Simulation summary

According to PBEsol, AlInZnZr in #47 has a cell volume per atom of 18 Å³ per atom. According to r2SCAN, Cu2FrRbTe2 in #12 has a cell volume per atom of 33 Å³ per atom. At the r2SCAN level, Cu2S2Se2TiZn in #42 shows a cell volume per atom of 20 Å³ per atom. At the PBEsol level, As2Ga3P in #44 shows a cell volume per atom of 22 Å³ per atom. At the rVV10 level, MoS4Te in #10 (+3% biaxial strain in the (100) plane) (remark: doubtful: it relaxed to a cell whose proportions differ from the given one's by over 8%) shows a cell volume per atom of 24 Å³ per atom. At the vdW-DF-cx level, Ba2SrPbTe4 in P2/m shows a cell volume per atom of 39 Å³ per atom. At the HSE06 level, Pb4Se3Te in Cmmm shows a cell volume per atom of 31 Å³ per atom. According to HSE06, Ba6Ge3PbSn2 in #5 has a cell volume per atom of 37 Å³ per atom. At the r2SCAN level, Pb4SnSe2Te3 in R3m shows a cell volume per atom of 32 Å³ per atom. According to BEEF-vdW, Al4B2N5P in #156 has a cell volume per atom of 11 Å³ per atom. At the r2SCAN level, β-NNb2 in #162 shows a cell volume per atom of 13 Å³ per atom. At the SevenNet-l3i5 (machine-learned potential) level, Ti4WRu3 in P4/mmm shows a cell volume per atom of 15 Å³ per atom.